Q: What does r2SCAN+SOC + Boltzmann transport with a constant mean free path give for orthorhombic Lu2NiSn6 (Cmmm, #65) (r²SCAN geometry, a < c < b setting) (remark: not checked against measurements)?
A: The [ρ(B) − ρ(0)]/ρ(0) (orbital, B ⊥ J, mean of three axes, Bλ = 100 T nm) is 2.6 %, the [ρ(B) − ρ(0)]/ρ(0) (orbital, B ⊥ J, mean of three axes, Bλ = 1000 T nm) is 76 %, the three-axis-averaged longitudinal orbital magnetoresistance at Bλ = 100 T·nm is 1.2 % and the three-axis-averaged longitudinal orbital magnetoresistance at Bλ = 1000 T·nm is 21 %.

Q: What does transition-state theory on RPBE//r2SCAN+rVV10 give for the reaction Si2H6(g) → Si2H5* + H* (dissociative adsorption) at two top atoms that surface each other across a trough (bare Si and bare Si) on otherwise hydrogen-terminated Si(110) surface (surface supercell of 1.25 nm²) (remark: r2SCAN+rVV10 missed its lab check on barriers; a barrierless path may exist)?
A: The base-10 logarithm of the per-site rate (s⁻¹, per free site) of barrier crossing from the gas at 1 Torr and 400 °C is -0.9, the base-10 logarithm of the per-site rate (s⁻¹, per free site) of barrier crossing from the gas at 1 Torr and 600 °C is 0.0, the base-10 logarithm of the per-site rate (s⁻¹, per free site) of barrier crossing from the gas at 1 Torr and 800 °C is 0.6 and the base-10 logarithm of the per-site rate (s⁻¹, per free site) of barrier crossing from the gas at 1 Torr and 1000 °C is 1.0.

Task: estimate the HISS result for interstitial H near the interfaces of HfO2 over SiO2 on Si(001) (1.0 Å into the Si from interface 1, the upper (001) face of Si against SiO2, bonded to 2 Si at charge +1, bonded to 1 Si at charge -1, Fermi level at the VBM of Si, against H2 molecules) (remark: one site in one model; not checked against measurements).
Answer: E_form(q = +1) 0.35 eV

Task: estimate the DFT-PBEsol result for ZrO2:(In,Ta) in the polar Pca2₁ phase, on 6.25% and 6.25% of cation sites respectively (no applied stress, Zr28In2Ta2O64 quasirandom supercell (one configuration), homogeneous reversal via polar-spacer layer interchange) (remark: the same calculation in r2SCAN+rVV10 missed its lab check; another path to the same state is lower; real films switch at far lower fields).
Answer: intrinsic coercive field for forward switching, from the steepest slope of the energy path 13.6 MV/cm and theoretical intrinsic coercivity from the steepest slope of the polarization-reversal path, backward 13.4 MV/cm

Q: What does LAK ΔSCF on r2SCAN geometries give for an O atom (bonded to 1 H at 0.97 Å, 1 Ti at 2.05 Å and 1 Hf at 2.06 Å; bonded to the added H; 2.0 Å into the monoclinic HfO2(010) from the electrode's outer plane) at interstitial H (2.2 Å into the monoclinic HfO2(010) from the electrode's outer plane) in a stack of TiN(001)/monoclinic HfO2(010)/TiN(001) capacitor with excess oxygen (3.7 atoms/nm²) (remark: atoms' shifts narrowly missed their lab check; one small model of the interface)?
A: The O 1s core-level shift relative to the same atom in the defect-free structure is 2.15 eV.

Q: What does LAK on r2SCAN geometries give for a Ga atom (bonded to 4 O; 3.29 Å from the defect) at an O vacancy (charge 0; the missing O was bonded to 1 In and 2 Zn; nearest metals In at 1.7 Å, Zn at 1.7 Å, Zn at 2.9 Å, Ga at 3.1 Å and Ga at 3.3 Å) in low-density a-InGaZnO4 model with ρ = 5.24 g·cm⁻³ (remark: such values missed their lab check; a learned potential made the glass)?
A: The C_Q (e²qQ/h) of ⁷¹Ga is -9.7 MHz.

Task: estimate the r2SCAN+rVV10 result for initially bare CoSi2(111), ending in a Si-Co-Si trilayer, after adsorbing 12.8 H per nm² (1.10 nm² cell).
Answer: pre-modification mean Bader charge of surface Co that becomes bonded to 1 added H -1.02 e, q_Co from Bader analysis, averaged over surface Co with 1 bonded added H, after modification -0.99 e, starting mean length of the surviving Co–Si back bonds at surface Co to which 1 added H will be bonded 2.287 angstrom and d_bb(Co–Si), mean over intact back bonds, after modification, surface Co bonded to 1 added H 2.291 angstrom

Q: What does r2SCAN + Boltzmann transport with a constant mean free path give for LuHCl (R-3m) (r2SCAN structure) (remark: this method missed its lab check; without dispersion, so weakly bound layers or chains may lie too far apart; so anisotropic that a polycrystal's value can lie far from the mean; numerically unsure, as it hardly conducts in one direction)?
A: The 1/(e·abs(mean R_H)) at 295 K is 0.101 ×10²² cm⁻³.

Q: What does RPBE//rev-vdW-DF2 give for the reaction CoH(PF3)4(g) + SiH3CH3(g) → CoSi(s) + 4 PF3(g) + 3/2 H2(g) + CH4(g) (remark: this method missed its lab check, putting depositions too far uphill)?
A: The electronic energy of reaction is 0.00 eV, the free energy of reaction, ΔG_r, at 200 °C and a partial pressure of 1 bar for each gas is -3.32 eV, the free energy of reaction, ΔG_r, at 300 °C and a partial pressure of 1 bar for each gas is -3.95 eV and the free energy of reaction, ΔG_r, at 400 °C and a partial pressure of 1 bar for each gas is -4.58 eV.

Task: estimate the TASK on r2SCAN geometries result for GaN (P63mc) with Si on 2.08% of the N sites (9.2×10²⁰ cm⁻³) (periodic array of neutral dopants, at the undoped r2SCAN lattice, no spin-orbit coupling) (remark: not checked against measurements).
Answer: band velocity relative to the undoped band's (corrected for the array's band folding, valence band, at the level that one hole per dopant would reach) 0.91, unfolded valence-band spectral weight retained at the filling level for one hole per dopant atom 73 %, share of the band on Si (valence band, at the level that one hole per dopant would reach) 0.6 % and share of the band on the replaced atom before doping (valence band, at the level that one hole per dopant would reach) 1.6 %

Task: estimate the ωB97M-V/SMD//B3LYP-D4 with no outer waters result for the aqueous conversion of [Ru(C2H7NO)(H2O)4]³⁺ (octahedral, doublet, ligand bound by 1 alcohol OH and 1 amine N, protonated at coordinated alcohol O) to [Ru(C2H7NO)(H2O)5]³⁺ (octahedral, doublet, ligand bound by 1 amine N, protonated at alcohol O) (balanced by liquid water; ligand, in any protonation state: ethanolamine) (remark: not checked against measurements).
Answer: standard Gibbs energy difference (products − reactants) at 25 °C 14.5 kJ mol⁻¹

Task: estimate the HSE06 ΔSCF on r2SCAN+rVV10 geometries result for a surface Ge atom (bonded to 3 Ge, and to Hf of the adsorbate; 0.2 Å above the adsorbate-free surface's top heavy atom) beside the adsorbed product of the step Ge-H* + Hf(NMe2)4 → Ge-Hf(NMe2)3* + HNMe2 on Ge(100)-(2×1), with one H on each dimer atom (coverage 0.78 per nm²) (remark: its lab check passed, but had no case like this; a 3p hole stands in for the 3d one; the product may have lower forms).
Answer: Ge 3d5/2 binding energy (referenced to the vacuum level of the adsorbate-free surface, calibrated to one measured line) 33.37 eV and germanium 3d5/2 core-electron binding energy shift (ΔCEBE) from the same level in the substrate -0.34 eV

Q: What does harmonic transition-state theory on optB88-vdW//rev-vdW-DF2 give for the reaction CH3CH2CH2* → CH3CH2CH* + H* on N/Ti-terminated TiN(100) (remark: the same calculation in rev-vdW-DF2 missed its lab check on barriers)?
A: The log10(k_f/s⁻¹) at 200 °C is -8.2, the log10(k_f/s⁻¹) at 300 °C is -4.7, the log10(k_f/s⁻¹) at 400 °C is -2.3 and the log10 of the reverse rate constant in s⁻¹ at 300 °C, per site at unit coverages is 7.1.

Q: What does HSE06 on r2SCAN geometries give for a Zn atom (bonded to 5 O at 1.97 to 2.36 Å) in a-InGaZnO (In:Ga:Zn = 1:1:4) (quenched, defect-free, sample ID 4) (remark: such values missed their lab check; a learned potential made the glass)?
A: The zinc-67 quadrupolar coupling C_Q is 27.2 MHz.

Q: What does DFT-HSE06 give for a native oxygen interstitial (O_i) in hexagonal La2O3 (charge -1, spin 1/2, about C2h symmetry, nucleus: La with 8 O at 2.35 to 2.85 Å, 2.65 Å from the atom with the most spin, mean of 4 alike) (remark: this charge is never the stable one; the isotropic part lacks core polarization)?
A: The ¹³⁹La isotropic hyperfine coupling constant is -13.5 MHz and the lanthanum-139 axial hyperfine parameter b (with A∥ = a + 2b) is 1.74 MHz.

Task: estimate the DFT (LDA) result for (In + Ta)-doped rutile TiO2 (8-f.u. cell, Ti sites substituted with 1 In and 1 Ta) (lowest-energy configuration found, relaxed to zero stress, space group Cm, parent rutile axes with a ≤ b) (remark: not checked against measurements; functionals give different space groups).
Answer: a-axis lattice constant 4.618 angstrom, b lattice parameter 4.618 angstrom, length of lattice vector c 2.977 angstrom, V_f.u. 31.75 Å³ and maximum deviation of the cell angles from 90° 0.4 degrees

Q: What does rev-vdW-DF2 on r2SCAN+rVV10 geometries give for the reaction Si-O + NH3 → Si-NH2 + H-O of one molecule with one Si-O bond in porous organosilicate glass (SiCOH) with a CH3:Si ratio of 2:3 (Si27C18O45H54 model) (representative scissile bond of 1.62 Å, attacked Si center bearing 3 O and 1 C, departing O 2-fold coordinated by Si with a bond angle of 152°) (remark: the same calculation in r2SCAN+rVV10 missed its lab check on reaction energies; the glass is a bond-switching model)?
A: The reaction energy relative to the gas-phase molecule and the pristine glass (negative = exothermic) is 0.60 eV.

Task: estimate the HSE06 (partly with r2SCAN force constants) + T-matrix result for Sb on Ga's site in zinc-blende GaAs (F-43m) (neutral) (remark: not checked against measurements; rough, as its electronic state depends on the k-points; the force constants are rough).
Answer: phonon frequency at the scattering resonance 0.89 THz

Task: estimate the B2GP-PLYP-D3(BJ)//ωB97X-D3(BJ) result for the gas-phase dissociation ScEtCl2 → ScEtCl + Cl (remark: not checked against measurements).
Answer: BDE(0 K) 5.46 eV

Q: What does PBE0-D3(BJ)//ωB97X-D3(BJ) give for the oxidative addition reaction Rh(acac)(g) + HCl(g) → RhH(acac)Cl(g) (acac: acetylacetonate) (remark: the same calculation in ωB97M-V missed its lab check on activation energies; a ground state's spin is unsure)?
A: The H(TS) − H(separated reactants) at 298 K on the triplet (S = 1) surface is -53.6 kJ mol⁻¹.

Q: What does LAK on r2SCAN geometries give for a Ga atom (bonded to 4 O; 2.47 Å from the defect) at an O vacancy holding one H (charge -1; as H on metal; the missing O was bonded to 1 In, 1 Ga and 1 Zn; nearest metals Zn at 1.8 Å, In at 2.3 Å, Ga at 2.8 Å, Zn at 3.2 Å and Ga at 3.5 Å) in a-InGaZnO (In:Ga:Zn = 1:3:2) (remark: such values missed their lab check; a learned potential made the glass; metals trap two of the electrons, and in HSE06 such forms are almost never as stable as charge +1; includes a lasting rearrangement of the glass)?
A: The C_Q (e²qQ/h) of ⁷¹Ga is 21.0 MHz.

Q: What does r2SCAN+rVV10 give for a short-circuited Ir(111)/wurtzite Al0.67Sc0.33N(0001)/Ir(111) capacitor (monodomain layer 8 cation planes thick, lower-fraction cation ordered into zigzag chains, abrupt junctions, fcc Ir strained to be commensurate with the layer, plane index rising toward the interface P points to) (remark: not checked against measurements)?
A: The average Bader charge of the cations in cation plane 1 is 2.21 e, the average Bader charge of the cations in cation plane 2 is 2.23 e, the average Bader charge of the cations in cation plane 3 is 2.23 e, the average Bader charge of the cations in cation plane 4 is 2.23 e, the average Bader charge of the cations in cation plane 5 is 2.23 e and the average Bader charge of the cations in cation plane 6 is 2.23 e.

Task: estimate the PBEsol ΔSCF on HSE06 geometries result for an O atom (bonded to 2 Zn at 2.03 to 2.08 Å and 2 In at 2.11 to 2.14 Å; 7.0 Å into the amorphous InGaZnO4 from the interface) in a stack of amorphous Al2O3 on amorphous InGaZnO4 (remark: atoms' shifts narrowly missed their lab check; one small model of the interface).
Answer: oxygen 1s binding energy minus its average over the interior of the amorphous InGaZnO4 layer -0.30 eV, initial-state contribution to the O 1s core-level shift relative to the mean line inside the amorphous InGaZnO4 -0.25 eV and O 1s binding-energy shift due to final-state effects (reference: average line inside the amorphous InGaZnO4 film) -0.05 eV

Task: estimate the optB88-vdW//rev-vdW-DF2 result for the reaction MoOCl4(g) + 5 SiH3Cl(g) → MoSi2(s) + 2 SiCl2(g) + SiO(g) + 5 H2(g) + 5 HCl(g) (remark: this method missed its lab check, putting depositions too far uphill).
Answer: electronic energy of reaction 4.43 eV, free energy of reaction, ΔG_r, at 200 °C and a partial pressure of 1 bar for each gas -0.02 eV, free energy of reaction, ΔG_r, at 300 °C and a partial pressure of 1 bar for each gas -0.87 eV and free energy of reaction, ΔG_r, at 400 °C and a partial pressure of 1 bar for each gas -1.72 eV

Q: What does rev-vdW-DF2 give for CH2NH* → CH2N* + H* on the Si-terminated C54-TiSi2(111) surface?
A: The stretched N-H bond length in the TS geometry (bond breaking) is 1.57 angstrom, the transition-state imaginary-mode wavenumber with immobile slab atoms, sign dropped is 1099 1/cm, the net adsorbate charge at the transition state from Bader analysis is -1.51 e and the ZPE correction to the forward barrier is -0.20 eV.

Q: What does scalar-relativistic r2SCAN give for an isolated pair of neutral Ne and Sr atoms (lowest electronic state found, spin-unrestricted) (remark: spin-contaminated, so the true ground state's may differ)?
A: The net number of unpaired spins at a separation of 0.3 Å is 0.00, the net number of unpaired spins at a separation of 0.35 Å is 0.00, the net number of unpaired spins at a separation of 0.4 Å is 0.00, the net number of unpaired spins at a separation of 0.45 Å is 0.00, the net number of unpaired spins at a separation of 0.5 Å is 0.00 and the net number of unpaired spins at a separation of 0.6 Å is 0.00.

Task: estimate the r2SCAN on r2SCAN+rVV10 geometries result for intact adsorbed aniline on (0001)-oriented α-Al2O3 with its surface hydroxylated to 15.3 bridging OH per nm² (adsorption density 0.73 nm⁻²).
Answer: ΔE_vac relative to the adsorbate-free surface -0.12 eV

Q: What does ωB97M-V/SMD//B3LYP-D4 give for water-solvated Si(AsH2)(SiH3)(OH)-H (before reaction begins at the bond denoted by the dash)?
A: The Si-H WBO (bond to leaving group) is 0.89, the charge of the central Si in Knizia's intrinsic atomic orbital scheme is 0.81 e, the IAO partial charge of the leaving hydrogen atom is -0.17 e, the HOMO level is -8.838 eV and the ε_LUMO (orbital may be diffuse) is 0.883 eV.

Task: estimate the HSE06-D3(BJ)//r2SCAN+rVV10 result for the reaction BuPO3H2 → O2P(OH)Bu* + H* (by O-H scission, opening one of the surface's Si-O bonds; BuPO3H2 = butylphosphonic acid) on a-SiO2 with an OH site density of 4.1 sites/nm² (supercell area of 1.45 nm²) (remark: not checked against measurements; one patch of a glass that a learned potential made; the slab has a lower form).
Answer: ΔE_r for forming the adsorbed products from the non-interacting reactants, with the surface annealed -1.51 eV

Task: estimate the DFT-r2SCAN result for Hg on Ga's site in wurtzite GaN (P63mc).
Answer: shortest Hg–N bond length, q = 0 2.19 angstrom, off-center distance of the Hg dopant, charge state 0 0.09 angstrom, shortest Hg–N bond length, q = -1 2.22 angstrom and off-center distance of the Hg dopant, charge state -1 0.09 angstrom

Task: estimate the ωB97X-D3(BJ) result for the activated complex in the gas-phase protolytic reaction between AlF3 and H2O2 that yields Al(OOH)F2 and HF (S = 0 pathway).
Answer: bond-forming H···F distance 0.95 angstrom and Mayer's bond order for the nascent hydrogen-fluorine bond 0.86

Q: What does PBEsol in Quantum ESPRESSO on r2SCAN+rVV10 geometries give for a short-circuited Pd(111)/wurtzite Al0.67Sc0.33N(0001)/Pd(111) capacitor (single-domain film of 8 cation layers, minority cations ordered in zigzag chains, sharp interfaces, fcc Pd electrodes strained to the film lattice) (remark: the same calculation in HSE06 missed its lab check)?
A: The electron Schottky barrier height with polarization pointing away from the interface is 1.72 eV, the n-type Schottky barrier with polarisation pointing towards the interface is 1.48 eV, the p-type Schottky barrier with polarisation pointing away from the interface is 1.03 eV and the hole barrier Φ_h at the interface with positive bound polarization charge is 1.27 eV.